With r2SCAN+rVV10, we obtain for a shorted capacitor of polar (Pca21) Hf0.5Zr0.5O2 (111) between Rh(111) electrodes (6 cation planes thick, ordered alloy, fcc Rh strained to fit the film, abrupt single-domain model, polarization counted from cubic fluorite, with 1/2 O added and 1/2 H added for each outermost cation at its top interface) (remark: not checked against measurements) a difference in average electron barrier height of the two interfaces (polarization up minus down) of 0.10 eV, an energy difference between the two polarisation directions (upward minus downward) of -0.34 J m⁻² and a top-electrode bias that makes the up and down polarization states degenerate, to first order of 0.50 V.

With TASK on r2SCAN+rVV10 geometries, we obtain for a shorted capacitor of polar (Pca21) Hf0.5Zr0.5O2 (001) between W(110) electrodes (8 cation planes thick, ordered alloy, bcc W strained to fit the film, abrupt single-domain model, polarization counted from cubic fluorite, with Nb in place of the metal of the electrode's first plane at its top interface) (remark: not checked against measurements) a difference in average electron barrier height of the two interfaces (polarization up minus down) of -0.31 eV.

Calculations on ferroelectric orthorhombic (Pca2_1) Hf0.5Zr0.5O2(001) sandwiched between RuAl(110) electrodes under short-circuit conditions (8 cation planes thick, ordered alloy, CsCl-type RuAl strained to fit the film, abrupt single-domain model, polarization counted from cubic fluorite, with 1/2 H added for each outermost cation at its top interface) with LDA on r2SCAN+rVV10 geometries (remark: not checked against measurements) yield a difference in average electron barrier height of the two interfaces (polarization up minus down) of 0.16 eV and an energy difference between the two polarisation directions (upward minus downward) of 0.05 J m⁻².

Calculations on a slab of Pca2_1 Hf0.5Zr0.5O2(111) in contact on both sides with the (111) surface of short-circuited platinum electrodes (6 cation planes thick, ordered alloy, fcc Pt strained to fit the film, abrupt single-domain model, polarization counted from cubic fluorite, with 1/2 O removed and 1/2 N added for each outermost cation at its top interface) with TASK on r2SCAN+rVV10 geometries (remark: not checked against measurements; an electrode reconstructed) yield a difference in average electron barrier height of the two interfaces (polarization up minus down) of 0.11 eV.

With LDA on r2SCAN+rVV10 geometries, we obtain for a zero-bias MIM junction of FE Hf0.5Zr0.5O2(111) (Pca2_1) with Ru(0001) on both sides (6 cation planes thick, ordered alloy, hcp Ru strained to fit the film, abrupt single-domain model, polarization counted from cubic fluorite, with Mo in place of the metal of the electrode's first plane at its top interface) (remark: not checked against measurements) a difference in average electron barrier height of the two interfaces (polarization up minus down) of -0.07 eV and an energy difference between the two polarisation directions (upward minus downward) of 0.05 J m⁻².

With RPBE on r2SCAN+rVV10 geometries, we obtain for a zero-bias MIM junction of FE HfO2(001) (Pca2_1) with W(110) on both sides (8 cation planes thick, bcc W strained to fit the film, abrupt single-domain model, polarization counted from cubic fluorite, with 1/2 H added for each outermost cation at its top interface) (remark: not checked against measurements) a difference in average electron barrier height of the two interfaces (polarization up minus down) of -0.14 eV and an energy difference between the two polarisation directions (upward minus downward) of -0.09 J m⁻².

Calculations on a shorted capacitor of wurtzite Al0.67Sc0.33N (0001) between Mo(110) electrodes (8 cation planes thick, ordered alloy with zigzag chains of the rarer cation, bcc Mo strained to fit the film, abrupt single-domain model, with 1 N removed and 1 O added for each outermost cation at its top interface) with TASK on r2SCAN+rVV10 geometries (remark: not checked against measurements) yield a difference in average electron barrier height of the two interfaces (polarization up minus down) of -0.35 eV.

Calculations on (001)-oriented polar orthorhombic Hf0.5Zr0.5O2 (space group Pca2_1) between short-circuited titanium-terminated TiN(111) electrodes (8 cation planes thick, ordered alloy, rock-salt TiN strained to fit the film, abrupt single-domain model, polarization counted from cubic fluorite, with Y in place of all the outermost cations and 1/2 O removed for each outermost cation at its top interface) with r2SCAN+rVV10 (remark: not checked against measurements) yield a difference in average electron barrier height of the two interfaces (polarization up minus down) of -0.44 eV, an energy difference between the two polarisation directions (upward minus downward) of -0.61 J m⁻² and a top-electrode bias that makes the up and down polarization states degenerate, to first order of 0.72 V.

With r2SCAN+rVV10, we obtain for a capacitor at V = 0 (film: wurtzite AlN (0001), both electrodes: TiN (111) with Ti termination) (8 cation planes thick, rock-salt TiN strained to fit the film, abrupt single-domain model, with 1/3 N removed for each outermost cation at its top interface) (remark: not checked against measurements; sensitive to spin) a difference in average electron barrier height of the two interfaces (polarization up minus down) of 0.17 eV.

Calculations on (001)-oriented polar orthorhombic Hf0.5Zr0.5O2 (space group Pca2_1) between short-circuited oxygen-terminated RuO2(100) electrodes (8 cation planes thick, ordered alloy, rutile RuO2 strained to fit the film, abrupt single-domain model, polarization counted from cubic fluorite, with 1 O added for each outermost cation at its top interface) with PBEsol on r2SCAN+rVV10 geometries (remark: not checked against measurements; carriers spilled into the film in r2SCAN+rVV10, so barriers and fields reflect a pinned band edge, not the interface; sensitive to spin) yield a difference in average electron barrier height of the two interfaces (polarization up minus down) of 1.29 eV.

Calculations on (001)-oriented polar orthorhombic Hf0.5Zr0.5O2 (space group Pca2_1) between short-circuited tantalum-terminated TaN(111) electrodes (8 cation planes thick, ordered alloy, rock-salt TaN strained to fit the film, abrupt single-domain model, polarization counted from cubic fluorite, with 1/2 H added for each outermost cation at its top interface) with PBEsol on r2SCAN+rVV10 geometries (remark: not checked against measurements; an electrode reconstructed) yield a difference in average electron barrier height of the two interfaces (polarization up minus down) of -0.31 eV and an energy difference between the two polarisation directions (upward minus downward) of -0.19 J m⁻².

With r2SCAN+rVV10, we obtain for (001)-oriented polar orthorhombic HfO2 (space group Pca2_1) between short-circuited titanium-terminated TiN(111) electrodes (8 cation planes thick, rock-salt TiN strained to fit the film, abrupt single-domain model, polarization counted from cubic fluorite, with 1 O added for each outermost cation at its top interface) (remark: not checked against measurements) a difference in average electron barrier height of the two interfaces (polarization up minus down) of -0.46 eV, an energy difference between the two polarisation directions (upward minus downward) of -0.36 J m⁻² and a top-electrode bias that makes the up and down polarization states degenerate, to first order of 0.35 V.

With TASK on r2SCAN+rVV10 geometries, we obtain for a zero-bias MIM junction of FE HfO2(111) (Pca2_1) with Ru(0001) on both sides (6 cation planes thick, hcp Ru strained to fit the film, abrupt single-domain model, polarization counted from cubic fluorite, with 1 O removed for each outermost cation at its top interface) (remark: not checked against measurements) a difference in average electron barrier height of the two interfaces (polarization up minus down) of -0.35 eV.

Calculations on a shorted capacitor of wurtzite AlN (0001) between Ru(0001) electrodes (8 cation planes thick, hcp Ru strained to fit the film, abrupt single-domain model, with 1 N added for each outermost cation at its top interface) with RPBE on r2SCAN+rVV10 geometries (remark: not checked against measurements) yield a difference in average electron barrier height of the two interfaces (polarization up minus down) of -0.09 eV and an energy difference between the two polarisation directions (upward minus downward) of -2.92 J m⁻².

With RPBE on r2SCAN+rVV10 geometries, we obtain for a short-circuited Au(001)/PbZr0.5Ti0.5O3(001)/Au(001) capacitor with a tetragonal P4mm film (16 cation planes thick, ending in (Zr,Ti)O2 below and PbO above, ordered alloy, fcc Au strained to fit the film, abrupt single-domain model) (remark: not checked against measurements; sensitive to the k-mesh) a difference in average electron barrier height of the two interfaces (polarization up minus down) of -0.09 eV.